DFT results

formula  system  theory  remark  result
aqueous cleavage of the Si-N bond of SiF3-NHSiH3 (a cluster model of silicon nitride) by water (helped by NH4⁺)  3 further explicit waters, etchant at 1 mol/L, associative path  ωB97M-V/SMD//B3LYP-D4  this method missed its lab check  E_el(INT3, adduct) − E_el(separated reactants) -83.7 kJ/mol; E_el(product complex) − E_el(separated reactants) -114.6 kJ/mol
hydrolysis of the Si–O bond in the SiO₂ cluster model Si(OH)F₂-OSi(OH)₃ by H2O in aqueous solution  3 further explicit waters, in pure water, associative path  ωB97M-V/SMD//B3LYP-D4  this method missed its lab check  E_el(INT3, adduct) − E_el(separated reactants) -34.5 kJ/mol; electronic energy of the fourth saddle point (Si–O dissociation step) relative to the separated-reactant asymptote -27.3 kJ/mol; E_el(product complex) − E_el(separated reactants) -40.2 kJ/mol
Si-N cleavage reaction in the SiN_x wet etch by aqueous HF (model cluster Si(NH₂)₂F-NHSiH₃)  2 further explicit waters, etchant at 1 mol/L, associative path  ωB97M-V/SMD//B3LYP-D4  this method missed its lab check  E_el(INT3, adduct) − E_el(separated reactants) -112.9 kJ/mol; ΔE_elec of hydrogen-transfer TS4 relative to infinitely separated reactants -106.7 kJ/mol; electronic energy of the fourth intermediate (an adduct) with respect to the isolated reactants -127.7 kJ/mol; E_el(product complex) − E_el(separated reactants) -188.1 kJ/mol
rupture of the Si–N linkage of Si(NHSiH₃)₂F–NHSiH₃ (a molecular model of silicon nitride) on reaction with the F⁻ ion in water  3 further explicit waters, etchant at 1 mol/L, associative path  ωB97M-V/SMD//B3LYP-D4  this method missed its lab check  E_el(INT3, adduct) − E_el(separated reactants) -43.6 kJ/mol; electronic energy of the fourth intermediate (an adduct) with respect to the isolated reactants -43.7 kJ/mol; electronic energy of the fourth saddle point (Si–N dissociation step) relative to the separated-reactant asymptote -40.4 kJ/mol; E_el(product complex) − E_el(separated reactants) -106.6 kJ/mol
hydrolysis of the Si–O bond in the SiO₂ cluster model Si(OSiH₃)₂(OCH₃)-OSiH₃ by H2O in aqueous solution  3 further explicit waters, in pure water, associative path  ωB97M-V/SMD//B3LYP-D4  this method missed its lab check  E_el(INT3, adduct) − E_el(separated reactants) 8.7 kJ/mol; electronic energy of the fourth intermediate (an adduct) with respect to the isolated reactants 9.7 kJ/mol; electronic energy of the fourth saddle point (Si–O dissociation step) relative to the separated-reactant asymptote 10.3 kJ/mol; E_el(product complex) − E_el(separated reactants) -28.2 kJ/mol
Hf-O bond breaking by H₂PO₄⁻(aq) in HfO₂ modeled as a Hf(OH)₃-OHf(OH)₃ cluster  3 further explicit waters, etchant at 1 mol/L, a path on which the metal first binds the new group  ωB97M-V/SMD//B3LYP-D4  this method missed its lab check; includes the metal's uptake of water; the metal may hold too few waters; forms with a further bridge, which can be much lower, were left out  electronic energy of the third intermediate relative to the separated reactants (with the bond whole and a new group other than water on the metal) -199.0 kJ/mol; electronic energy of the fourth saddle point (Hf–O dissociation step) relative to the separated-reactant asymptote -141.6 kJ/mol; E_el(product complex) − E_el(separated reactants) -152.7 kJ/mol
the aqueous cleavage of the Si-O bond of Si(OH)F2-OH by F⁻  3 further explicit waters, etchant at 1 mol/L, associative path  ωB97M-V/SMD//B3LYP-D4  this method missed its lab check  E_el(INT3, adduct) − E_el(separated reactants) -61.7 kJ/mol; electronic energy of the fourth saddle point (Si–O dissociation step) relative to the separated-reactant asymptote -56.4 kJ/mol
H₃PO₄-assisted hydrolysis of the Si–N bond in the silicon nitride cluster model Si(NHSiH₃)₂(NH₂)-NH₂ in aqueous solution  3 further explicit waters, etchant at 1 mol/L, associative path  ωB97M-V/SMD//B3LYP-D4  this method missed its lab check  E_el(INT3, adduct) − E_el(separated reactants) -116.5 kJ/mol; ΔE_elec of hydrogen-transfer TS4 relative to infinitely separated reactants -96.5 kJ/mol; electronic energy of the fourth intermediate (an adduct) with respect to the isolated reactants -122.8 kJ/mol; E_el(TS5, Si–O cleavage) − E_el(separated reactants) -88.2 kJ/mol; electronic energy ΔE of intermediate 5 (adduct) with respect to the free reactants -128.8 kJ/mol; electronic energy of the sixth transition state relative to the separated reactants (Si-N breaks) -104.2 kJ/mol